Formula & Case & Theory & Remark & Highest occupied level relative to that of the polar Pca2_1 phase, aligned at the anions [eV] & CBO with respect to the polar Pca21 phase, aligned at the anions [eV] \\
\hline
centrosymmetric orthorhombic (Pbcn) HfO$_2$ with Al dopants on 3.12% and V dopants on 3.12% of the metal sites & unstressed, disorder represented by a single Hf$_{30}$AlVO$_{64}$ quasirandom cell & HSE06 on r²SCAN+rVV10 geometries & not checked against measurements & -0.30 & 0.15 \\
charge-compensated Tm-doped tetragonal Hf$_{0.5}$Zr$_{0.5}$O$_2$ (P42/nmc) with Tm on 18.8% of cation sites and vacancies on 4.69% of O sites & unstressed, disorder represented by a single Hf$_{13}$Zr$_{13}$Tm$_6$O$_{61}$ quasirandom cell & HSE06 on r²SCAN+rVV10 geometries & not checked against measurements; the polar phase is strongly distorted; nearer to cubic than to tetragonal; 4f levels left out & 0.02 & 0.68 \\
Ho-doped antipolar orthorhombic Pbca Hf$_{0.5}$Zr$_{0.5}$O$_2$ with 12.5% Ho on the cation sites and 3.12% charge-compensating O vacancies on the O sites & unstressed, disorder represented by a single Hf$_{14}$Zr$_{14}$Ho$_4$O$_{62}$ quasirandom cell & HSE06 on r²SCAN+rVV10 geometries & not checked against measurements; 4f levels left out & -0.07 & -0.07 \\